formula	space group	system	functional	solution energy of Sb on the Pd site [eV]	solution energy of Sb on the Pd site at saturation [eV]	misfit volume of substitutional antimony on the palladium sublattice [Å³]	Sb_Pd–vacancy binding energy [eV]
orthorhombic BPd2	Pnnm, #58	Sb at infinite dilution	r²SCAN	2.45	2.99	9.8	1.65